First-principles data

Formula	Case	Method	Remark	Hafnium 4f7/2 core-electron binding energy shift (ΔCEBE) from the same level in the substrate [eV]	Initial-state part of BE(Hf 4f7/2) − BE(substrate Hf 4f7/2) [eV]	Final-state component of the Hf 4f7/2 CLS (referenced to the substrate line) [eV]
pristine (001) facet of m-HfO2	surface Hf atom (bonded to 4 O, and to O of the adsorbate; 0.8 Å below the adsorbate-free surface's top heavy atom) beside intact adsorbed acetic acid, at a coverage of 0.95/nm²	r2SCAN ΔSCF on r2SCAN+rVV10 geometries	its lab check passed, but had no case like this; the surface is metastable, as it has a lower form; at best metastable, as a reacted form is lower; a bond of the surface opens; less sure for a transition metal in a compound	-0.18	-0.46	0.28